First-principles data

CdSnO3 in R3c by optB86b-vdW (remark: doubtful: it includes the strain energy of another functional's geometry) -> energy per atom referenced to the R-3 structure 17.96 meV atom⁻¹
Sc₂Se₃ in C2/m by r2SCAN-L -> energy per atom referenced to the R-3 structure -15.76 meV atom⁻¹
LaNbO₆Sr₂ in I4/m by r2SCAN+D3(BJ) -> energy per atom referenced to the R-3 structure 26.23 meV atom⁻¹
LiNbO3-type O₃TiZn by PET-MAD-S 1.6 (machine-learned potential) -> energy per atom referenced to the R-3 structure 24.02 meV atom⁻¹